Simulation summary

Cmcm ZrSi2(021) on C2/m BiS2(110) was studied in r²SCAN+rVV10 with HSE06 band edges (remark: this method failed a lab check: a barrier's change between two metals on one substrate), where its electron barrier height equals 0.0911 eV and its hole barrier height equals 1.34 eV.

Within r²SCAN+rVV10 with HSE06 band edges, tetragonal CoPt (100)/cubic AlAs (110), lattice match 2 (remark: this method failed a lab check: a barrier's change between two metals on one substrate) is found to have an electron barrier height of 0.907 eV and a hole barrier height of 1.07 eV.

amorphous Al0.7Zr0.3O1.65 on top of GaN was studied in r²SCAN with hybrid band edges (remark: a learned potential made the glass), where its hole injection barrier equals 1.46 eV.

Within r²SCAN+rVV10 with HSE06 band edges, the tetragonal GeO2 (100)/triclinic Mg2V2O7 (001) interface is found to have an Ev(GeO2) - Ev(Mg2V2O7) of 0.0622 eV and an Ec(GeO2) - Ec(Mg2V2O7) of -0.410 eV.

the cubic Sr3SnO (110)/fcc Cu (100) interface, lattice match 3 was studied in r²SCAN+rVV10, where its interface separation energy equals 1.09 J/m2, its shortest nearest-neighbour distance across the interface equals 2.61 Å and its Φ(Sr3SnO) − Φ(Cu) equals -2.75 eV.

Within r²SCAN+rVV10, the rhombohedral YI3 (0001)/wurtzite-stannite Cu2CdSiS4 (010) interface is found to have an interface separation energy of 0.222 J/m2, a shortest nearest-neighbour distance across the interface of 3.65 Å and an interface dipole Δ of -0.0973 eV.

GaAs1−xPx (x = 0.375)/AlxGa1−xAs (x = 0.1875), (001) orientation, at the in-plane lattice constant of GaAs was studied in HSE06+SOC, where its Ec(Al0.1875Ga0.8125As) - Ec(GaAs0.625P0.375) equals -0.0776 eV, its Ev(GaAs0.625P0.375) - Ev(Al0.1875Ga0.8125As) equals 0.00607 eV, its computed Eg(GaAs0.625P0.375) equals 1.61 eV and its computed Eg(Al0.1875Ga0.8125As) equals 1.53 eV.

Within DFT (r2SCAN), Y on Ge (111) is found to have a γ_int of -3.67 J/m2.

hexagonal Ho (10-11)/wurtz-stannite AgCd2GaS4 (100) was studied in r²SCAN+rVV10 with HSE06 band edges (remark: this method failed a lab check: a barrier's change between two metals on one substrate; 4f levels left out), where its electron barrier height equals 0.0411 eV and its hole barrier height equals 2.18 eV.

Within r²SCAN+rVV10, the antifluorite Ir2P (100)/tetragonal Ba3In2O6 (001) interface (remark: this method failed a lab check: work of separation) is found to have an interface separation energy of 1.61 J/m2.

Within r²SCAN+rVV10 with HSE06 band edges, the cubic GaAs (110)/cubic SrTiO3 (110) interface is found to have an Ev(GaAs) - Ev(SrTiO3) of 3.16 eV and an Ec(GaAs) - Ec(SrTiO3) of 1.13 eV. Measurements on the interface of GaAs with SrTiO3 find a conduction band offset of 0.6 eV (in size, film, oxide grown by MBE, XPS). Measurements on the interface of SrTiO3 with GaAs find a valence band offset of 2.5 eV (GaAs's edge is the higher).

the hexagonal Ti2AlC (0001)/cubic K2Pt (111) interface was studied in r²SCAN+rVV10 (remark: this method failed a lab check: work of separation), where its interface separation energy equals 1.96 J/m2.

Within r²SCAN+rVV10 with HSE06 band edges, orthorhombic Nb5B6 (010)/cubic SrSe (100) (remark: this method failed a lab check: a barrier's change between two metals on one substrate) is found to have an electron barrier height of 0.260 eV and a hole barrier height of 2.68 eV.

Within r²SCAN+rVV10, the cubic GaAs (100)/rock-salt NiO (100) interface is found to have an interface separation energy of 1.12 J/m2, a shortest nearest-neighbour distance across the interface of 1.95 Å and an interface dipole Δ of 0.789 eV.

the monoclinic Ba3As14 (010)/rhombohedral B (11-20) interface was studied in r²SCAN+rVV10, where its interface separation energy equals 1.40 J/m2, its shortest nearest-neighbour distance across the interface equals 2.08 Å and its interface dipole Δ equals 0.730 eV.

the tetragonal ZnCN2 (110)/cubic GaAs (110) interface was studied in r²SCAN+rVV10, where its interface separation energy equals 0.432 J/m2, its shortest nearest-neighbour distance across the interface equals 2.06 Å and its interface dipole Δ equals 0.121 eV.